First-principles data

hexagonal MoP in P-6m2, vacancy-mediated migration of gallium, P-site substitutional–vacancy pair, vacancy also on the P site | r2SCAN (remark: not checked against measurements; activation energies built on it missed their lab check) | barrier to migration parallel to the (001) plane: 1.95 eV | upper bound on the migration barrier for three-dimensional diffusion: 4.57 eV | highest saddle-point energy for solute jumps, relative to the most stable solute–vacancy pair: 1.52 eV
amorphous multicomponent oxide with In, Ga and Zn cations in a mole ratio of 3:1:1, O atom (bonded to 1 In, 1 Ga and 2 Zn; 3.40 Å from the defect) at an O vacancy with one H 2.8 Å away (charge -1; as H on metal; the missing O was bonded to 3 In; the metals nearest to the vacant site are In at 1.6 Å, In at 1.8 Å, In at 2.3 Å, In at 3.2 Å and Ga at 3.6 Å) | r2SCAN (remark: not checked against measurements; a learned potential made the glass; it may ionize in a larger cell; metals trap two of the electrons, and in HSE06 such forms are almost never as stable as charge +1; without the cell's charged background, about 0.2 eV higher per unit of positive charge; with the core hole its sign may differ) | O 1s binding energy shift in the initial-state approximation, relative to the O mean in the pristine film: 0.33 eV | O 1s binding energy shift in the initial-state approximation, relative to the same atom without the defect: -0.07 eV
clean GaAs(110), reaction CBr4(g) → CBr3* + Br* (dissociative adsorption; CBr3 goes to the As atom and Br to the Ga atom) at two top atoms that face each other across a trough (bare Ga and bare As), 1.35 nm² cell | transition-state theory on rev-vdW-DF2//r2SCAN+rVV10 (remark: r2SCAN+rVV10 missed its lab check on barriers; a spin crossing wasn't calculated; this method's largest rise lies between other states) | log10 of the gas-surface reaction rate in s⁻¹ per free site at a reactant gas pressure of 1 Torr and 400 °C: 3.3 | log10 of the gas-surface reaction rate in s⁻¹ per free site at a reactant gas pressure of 1 Torr and 550 °C: 3.1 | log10 of the gas-surface reaction rate in s⁻¹ per free site at a reactant gas pressure of 1 Torr and 700 °C: 3.0 | base-10 logarithm of the rate constant (s⁻¹) at 400 °C, with the adsorbed state as the initial state: 11.3 | base-10 logarithm of the rate constant (s⁻¹) at 550 °C, with the adsorbed state as the initial state: 11.6 | base-10 logarithm of the rate constant (s⁻¹) at 700 °C, with the adsorbed state as the initial state: 11.9
amorphous phase of Y2Si2O7, one Ne atom, at one cell's bottleneck, in a ring of 3 Y, 1 Si and 4 O atoms, centred 1.74 Å from the nearest atom of the undisturbed glass, closest contact Ne to O 2.27 Å | r2SCAN on r2SCAN+rVV10 geometries (remark: not checked against measurements; a learned potential made the glass; bonds of the glass change) | permeation barrier (highest point on the lowest-barrier path through the glass, relative to the free gas): 1.67 eV | bottleneck energy of the easiest diffusion path through the glass, relative to the most stable site: 1.54 eV
Si(111), with one Cl on each top Si atom, then modified (Cl replaced by F: 5.2 per nm²), recoil ejection of SiF from the surface, kick along the outward normal to the group SiF as a whole, which has 3 Si-Si bonds to the surface and whose Si lies 2.06 Å below the highest atom, 1.15 nm² cell at 0 K, one trajectory after a recoil of 7.684 eV | r2SCAN molecular dynamics | normal kinetic energy of SiF at 113.58 fs: 1.02 eV
an O vacancy in amorphous In-Ga-Zn oxide (In:Ga:Zn = 2:1:1), mean over 4 sites with 1 In + 2 Ga around the O site | HSE06 (remark: a learned potential made the glass; not checked against measurements) | E_a,min (single vacancy hop, q = +2): 0.63 eV
polar o-Hf0.5Zr0.5O2 co-doped on the cation sublattice with Al (6.25%) and Ta (6.25%), Hf14Zr14Al2Ta2O64 SQS (one configuration), (001) film strained biaxially by -2%, collective polarization reversal, o-t-o path | r2SCAN+rVV10 (remark: not checked against measurements; the tetragonal structure is distorted) | barrier height for polarization switching: 66.1 meV per formula unit | energy of the polarization-reversed state with respect to the starting state, for a fixed dopant arrangement: 3.3 meV per formula unit | ½ΔP on switching, c-axis component: 56.8 μC cm⁻²
amorphous multicomponent oxide with In, Ga and Zn cations in a mole ratio of 1:4:1, 22 non-hydroxyl O atoms (those within 4 Å of the defect) at an O vacancy holding two H (charge +2; as one H on metal and a hydroxyl; the missing O was bonded to 2 Ga and 1 Zn; nearest metals Ga at 1.9 Å, Ga at 2.2 Å, Zn at 2.6 Å, Ga at 3.0 Å and Ga at 3.6 Å) | r2SCAN (remark: not checked against measurements; a learned potential made the glass; without the cell's charged background, about 0.2 eV higher per unit of positive charge) | mean initial-state ΔE_B(O 1s) relative to the same atoms with no defect: 0.21 eV
the transition state of the gas-phase protolysis Al(N(CH3)2)3 + N2H4 → Al(N(CH3)2)2(NH2NH) + HN(CH3)2, singlet path | ωB97X-D3(BJ) | length of the forming H–N bond: 1.35 Å | Mayer bond order of the incipient H···N bond: 0.39
reaction Ni(dmap)2* → Ni(CH3N(CH3)CH2C(CH3)O)(dmap)* + H* on Al/Ni-terminated NiAl(110) precovered with 12.2 Al per nm², 1.64 nm² cell, dmap: 1-dimethylamino-2-propoxide | optB88-vdW//rev-vdW-DF2 (remark: the same calculation in rev-vdW-DF2 missed its lab check on clean surfaces' barriers; the clean surface was searched harder than the layer; only an estimate, as no saddle converged; further bonds break past the saddle) | transition-state destabilisation relative to the clean surface, both energies referenced to the gas (positive = less stable): -0.17 eV
sp²-bonded amorphous BN, reaction B-N + H2S → B-SH + H-N of one molecule with one B-N bond, one representative bond, d(B–N) = 1.51 Å, forming ∠B–N–B = 102° and 125°, attacked B bound to 3 N, leaving N to 3 B | rev-vdW-DF2 on r2SCAN+rVV10 geometries (remark: not checked against measurements; the glass is a bond-switching model) | pre-reaction complex (PRC) formation energy from the free gas molecule and the empty glass host: -0.12 eV
fluorinated α-Al2O3(0001), θ(F) = 10.2 nm⁻², ligand transfer F* + Al(CH3)3 → CH3* + AlF(CH3)2, which hands CH3 to a top Al atom (originally bonded to 2 O and 2 F), 1.37 nm² surface cell | ωB97M-V//r2SCAN+rVV10 (remark: not checked against measurements; the starting site has a lower form) | energy of the most strongly bound state found relative to the separated reactants: -2.42 eV | ΔE from the most strongly bound state found to the isolated products: 1.94 eV
inverse spinel O4SnZn2 in P4122, Ba(Sn) | DD-RSH-CAM (remark: the carriers may be the host's own; a charge may not be stable; a further charge may be stable) | highest stable charge q: 4 e
reaction Ni(CH3C(O)CHC(CH2)O)(acac)* → Ni(acac)* + CH3C(O)CHC(CH2)O* on Si-terminated NiSi2(111), acac: acetylacetonate | r2SCAN+rVV10//rev-vdW-DF2 (remark: the same calculation in rev-vdW-DF2 missed its lab check; the barrier may be far too high, as the path may not begin at the reactant's lowest pose) | energy barrier for the surface reaction from the adsorbed initial state: 0.57 eV
V_O defect in the interface region of a-La2O3 on a-SiO2, 3.1 Å from interface 1 on the amorphous La2O3 side | TASK (remark: one site in one model; a lower structure may be missing; the same calculation in HSE06 missed its lab check) | E(+2/+1) − E_V, with E_V of amorphous La2O3: 3.49 eV
activated complex in the gas-phase protolytic reaction between WH2(CH3)4 and H2 that yields WH3(CH3)3 and CH4, singlet-state reaction | ωB97X-D3(BJ) | imaginary frequency magnitude: 925 1/cm | tungsten–hydrogen interatomic distance for the additional bond joining the reactants: 1.84 Å | Mayer bond index of the additional W–H bond joining the two reactants: 0.30 | Hirshfeld partial charge summed over the first reactant's atoms: -0.05 e
fluorinated m-HfO2(001) [7.6 bridging F nm⁻², 1.9 O nm⁻² → 2 F each], reaction O(surface) + F2(g) → 2 F(surface) + 1/2 O2(g), 1.05 nm² surface cell | HSE06//r2SCAN+rVV10 (remark: not checked against measurements; a rebuilt layer, which a real surface needn't reach; the starting surface has a lower form) | mean reaction energy between zero coverage and this coverage: -4.88 eV
SiF4 adsorbed on a bare GaN(10-10) slab, adsorbed as the whole molecule, 1.01 per square nanometre | HSE06-D3//r2SCAN+rVV10 (remark: not checked against measurements; partly dissociated, with a bond stretched by over 18%) | adsorption energy, negative when adsorption is favourable: -2.45 eV
P on Se's site in free-standing monolayer WSe2 (2H) under 2% biaxial tension | dielectric-dependent range-separated hybrid r2SCAN | most stable charge state for E_F at midgap: -1 e | highest accessible stable charge state q: 0.00 e | most negative thermodynamically stable charge: -1 e
Hf0.5Zr0.5O2(001) thin-film capacitor (monoclinic P21/c phase, Rh(110) electrodes, short-circuited), 8 cation planes thick, ordered alloy, clamped to the polar phase's lattice, twofold axis a along the polar phase's long axis, fcc Rh strained to fit the film, abrupt single-domain model, planes counted from an interface, mean of both sides | r2SCAN+rVV10 (remark: not checked against measurements) | g(E_F) for cation layer 1: 0.078 per eV per cation | g(E_F) for cation layer 2: 0.00355 per eV per cation | g(E_F) for cation layer 3: 0.000235 per eV per cation | g(E_F) for cation layer 4: 1.05e-05 per eV per cation
Cu in Fm-3m, cleavage through a sheet of Mn on Cu sites in the (100) plane, 3.92 Mn per nm² or 1 per 4 primitive cells of the plane, neutral cell, cut between atomic planes 1.79 Å apart | r2SCAN+rVV10 on r2SCAN geometries (remark: not checked against measurements) | relaxed cleavage energy (sum over both faces): 3.97 J/m^2
amorphous multicomponent oxide with In, Ga and Zn cations in a mole ratio of 3:2:1, O atom (neighbours Ga at 1.88 Å (which has 4 O), In at 2.14 Å (6 O), In at 2.23 Å (5 O), Ga at 2.24 Å (5 O)), pristine structure from quench run 2, 1 eV line broadening, absolute energy scale set by the measured peak of ZnO | r2SCAN with a full core hole (remark: such values missed their lab check; a learned potential made the glass) | O K-edge absorption onset at a cross section of 0.25 Mb: 532.24 eV | E_centroid (O K-edge XAS, 528–548 eV): 538.81 eV | 1st peak energy in O K-XANES (of 3 peaks): 533.9 eV | absorption peak position E_peak at the O K edge (peak 2 of 3): 539.2 eV | energy of the 3rd of 3 absorption maxima at the oxygen K edge: 546.4 eV
orthorhombic SiZr in Cmcm, added Zr atom, in a Si site, the original Si pushed off it | RPBE + defect scattering theory (remark: not checked against measurements; may not be converged with the cell's size; less reliable, as a host atom has left its site) | isotropic average of the dilute-limit defect resistivity per at.%: 73.2 μΩ cm per at.%
surface reaction HCHO* → HCO* + H* on the (111) face of rhodium at an initial methylcyclopentadienyl (MeCp) coverage of 1.9 nm⁻², surface cell area 1.57 nm² | r2SCAN+rVV10//rev-vdW-DF2 (remark: the same calculation in rev-vdW-DF2 missed its lab check on clean surfaces' barriers; any barrier to entering the layer is left out; the slab's lower magnetic state isn't used) | E_a,app (from the gas-phase reactant): -1.31 eV
amorphous multicomponent oxide with In, Ga and Zn cations in a mole ratio of 1:3:6, In atom (neighbours O at 2.05, 2.09, 2.10, 2.18 and 2.24 Å; nearest metal Zn at 2.98 Å; 3.6 Å from the defect) at an O vacancy holding one H (charge 0; as H on metal; the missing O was bonded to 3 In and 1 Zn; nearest metals Zn at 2.3 Å, In at 2.3 Å, In at 2.3 Å, In at 2.6 Å and In at 3.0 Å) | HSE06 on r2SCAN geometries (remark: not checked against measurements; a learned potential made the glass; it may ionize in a larger cell; this method's Ga and In couplings were 30 to 70% too small in two measured radicals; the isotropic part lacks core polarization; this form is never the stable one in HSE06) | ¹¹⁵In isotropic hyperfine coupling constant: 97.0 MHz | principal value of A(¹¹⁵In) with the smallest magnitude: 95.0 MHz | ¹¹⁵In HFCC (intermediate-magnitude principal component): 96.0 MHz | A_max(¹¹⁵In) (hyperfine principal value of largest magnitude): 101 MHz
alpha-quartz SiO2 in P3221, As on Si's site next to C on O's site, in its lowest form at each charge | r2SCAN (remark: the supercell may bias an open shell's anisotropy; not checked against measurements) | rate of change of formation energy with (001) in-plane biaxial tensile strain at charge 0: -172 meV/% | minimum ∂E_form/∂ε over orientations, uniaxial tension along [100] with lateral relaxation, charge state 0: -111 meV/% | strain derivative of the defect formation energy for uniaxial stress along [100] (tensile strain positive), charge state 0, maximum over defect orientations: -10 meV/%
cubic GaP in F-43m, interstitial Li at the P core of the 90° Shockley partial, Burgers vector 1/6⟨112⟩, line along ⟨110⟩, glide plane (111), core structure: glide set, with the double-period reconstruction, one defect per 15.4 Å of line | r2SCAN (remark: this method missed its lab check in Si; includes the potential of a charged line, which depends on the cell) | E_b to the dislocation (E_b > 0 attractive), E_F at midgap, q_core = -1, q_bulk = +1: 0.48 eV | binding energy to the dislocation in charge state +1 (positive = attractive): -0.05 eV
the reaction TaH(NH2)Cp2* → Ta(NH2)Cp2* + H* on N-terminated ε-TaN(10-11) | harmonic transition-state theory on r2SCAN+rVV10//rev-vdW-DF2 (remark: the same calculation in rev-vdW-DF2 missed its lab check on barriers; an adsorbate's ring lies on the surface, and has nearly left its metal) | log10 k_f(200 °C) in s⁻¹: 4.6 | log10 k_f(300 °C) in s⁻¹: 6.2 | log10 k_f(400 °C) in s⁻¹: 7.4
amorphous InGaZnO4 with 6.9 OH per nm², O atom (in C6H17HfN2O; bonded to H and Hf) of the adsorbed product of the step O-Hf(NEtMe)3* + H2O → O-Hf(NEtMe)2(OH)* + HNEtMe (earlier: Hf(NEtMe)4 binds at O-H and loses NEtMe as HNEtMe), coverage 0.86 per nm² | HSE06 ΔSCF on r2SCAN+rVV10 geometries (remark: its lab check passed, but had no case like this; one small patch, and a learned potential made the glass; the surface is metastable, as it has a lower form; the product may have lower forms) | O 1s core-level binding energy (CLBE, from the surface's pre-adsorption vacuum level, aligned to one measured peak): 535.87 eV | ΔBE(O 1s) vs. the substrate peak: 1.33 eV
free-standing (001) slab of polar orthorhombic (Pca21) Hf0.5Zr0.5O2 with 6 cation layers, polar axis c, Hf and Zr in alternate planes, 1×2 cell, with 2 × (OH⁻ added on the positive face and H⁺ added on the negative face), doped with 1 Y for Hf and 1 interstitial H per 53 Å² cell, dopants in the outermost cation layer at the polarization's negative face | PBEsol on r2SCAN+rVV10 geometries (remark: not checked against measurements; sensitive to the arrangement of H) | change in vacuum-level offset upon doping (positive-polarization face minus negative-polarization face): 0.23 eV
reaction Ir(MeCp)(chd)* → Ir(MeCp)* + chd* on Ir(111) precovered with 3.7 NH per nm², 1.61 nm² cell, chd: 1,3-cyclohexadiene | RPBE//rev-vdW-DF2 (remark: the layer has a lower arrangement that the search missed; the search may have missed a lower arrangement of the layer; the path may rise further; only an estimate, as no saddle converged) | E_a,app (from the gas-phase reactant): 1.68 eV
amorphous gallium-zinc oxide (1:2 Ga:Zn), Ga atom (bonded to 4 O; 3.81 Å from the defect) at an O vacancy (charge +2; the missing O was bonded to 1 Ga and 3 Zn; nearest metals Zn at 2.5 Å, Zn at 2.7 Å, Zn at 2.8 Å, Zn at 2.9 Å and Ga at 3.0 Å) | LAK on r2SCAN geometries (remark: such values missed their lab check; a learned potential made the glass; includes a lasting rearrangement of the glass; the sign means little, as η is near 1) | ⁷¹Ga NMR quadrupolar coupling parameter C_Q: 11.2 MHz